Simulation summary

Task: estimate the PET-MAD-S 1.6 (machine-learned potential) result for Ti₂TaNbSi₈ (titanium tantalum niobium silicide) in Pm.
Answer: aggregate shear-wave velocity VS 4.104 km/s and Debye temperature from elastic wave velocities 556.0 K